compound & space group & theory & formation energy per atom [eV/atom] \\
\hline
rhombohedral GaAsO$_3$ & R3m, #160 & r²SCAN & -1.59 \\
orthorhombic Ca$_2$MnO$_4$ & Cmce, #64 & r2SCAN+U & -2.78 \\